At the r2SCAN level, CaNi4O8 (No. 166) (under uniaxial strain of -1.5% in the [0001] direction) (remark: without LO-TO splitting) shows a top zone-centre optical mode of 642 cm-1. At the PBEsol level, NaCuC2 (No. 123) (under uniaxial strain of +1% in the [100] direction) (remark: without LO-TO splitting) shows a top zone-centre optical mode of 1966 cm-1. According to r2SCAN, Cd3Pt4In (No. 139) (remark: without LO-TO splitting) has a top zone-centre optical mode of 179 cm-1. According to PBEsol, FeRh2In (No. 123) (under uniaxial strain of -3% in the [100] direction) (remark: without LO-TO splitting) has a top zone-centre optical mode of 230 cm-1. According to PET-MAD-S 1.6 (machine-learned potential), Mg3Cu2In (No. 123) (-1.5% (001) biaxial strain) (remark: without LO-TO splitting) has a top zone-centre optical mode of 276 cm-1. At the rVV10 level, Ge2TeSe6 (No. 12) (remark: without LO-TO splitting) shows a top zone-centre optical mode of 243 cm-1. According to r2SCAN, AlNbO4 (P2/c) (+2% biaxial strain in the (100) plane, other dimensions held) (remark: without LO-TO splitting) has a top zone-centre optical mode of 811 cm-1. At the PBEsol level, Ag3Si2 (No. 166) (remark: without LO-TO splitting) shows a top zone-centre optical mode of 277 cm-1.